First-principles data

Q: What does r2SCAN meta-GGA give for TiNb5Ir2 in P-4m2?
A: The formation enthalpy is -0.53 eV/atom.

Task: estimate the r²SCAN+rVV10 result for Tl3CePm2S6 in C2/m.
Answer: formation enthalpy -1.69 eV/atom

Q: What does r²SCAN+rVV10 give for Rb2TeCl4F2 in C2/m?
A: The formation enthalpy is -1.90 eV/atom.

Q: What does r²SCAN+rVV10 give for Cs2LaCeS4 in P-3m1?
A: The formation enthalpy is -2.16 eV/atom.

Task: estimate the r2SCAN meta-GGA result for Na2LaNpO6 in P21/c.
Answer: formation enthalpy -2.77 eV/atom

Task: estimate the r²SCAN+rVV10 result for Ga2HfF6 in P-3m1.
Answer: formation enthalpy -2.98 eV/atom

Q: What does r²SCAN+rVV10 give for TaNbW2S8 in Pmm2?
A: The formation enthalpy is -1.05 eV/atom.

Task: estimate the r²SCAN+rVV10 result for CaGa2Br8 in C2/m.
Answer: formation enthalpy -1.30 eV/atom

Task: estimate the r2SCAN meta-GGA result for UNp4S10 in I4/m.
Answer: formation enthalpy -1.86 eV/atom

Q: What does r²SCAN+rVV10 give for Tl3NpSe4 in C2/c?
A: The formation enthalpy is -0.86 eV/atom.

Q: What does r²SCAN+rVV10 give for Na5BaBr7 in Cmcm?
A: The formation enthalpy is -1.96 eV/atom.

Task: estimate the r2SCAN meta-GGA result for Zr4SnN2S in P-6m2.
Answer: formation enthalpy -1.52 eV/atom

Task: estimate the r2SCAN meta-GGA result for Pt4Zn7Ga in P-1.
Answer: formation enthalpy -0.43 eV/atom

Q: What does r2SCAN meta-GGA give for Ti3NbZn in C2/m?
A: The formation enthalpy is -0.06 eV/atom.

Q: What does r²SCAN+rVV10 give for C7H5Cl5OTi in P-1?
A: The formation enthalpy is -0.64 eV/atom.

Task: estimate the r2SCAN meta-GGA result for Cu2MnGeTe2S2 in Fmm2.
Answer: formation enthalpy -0.37 eV/atom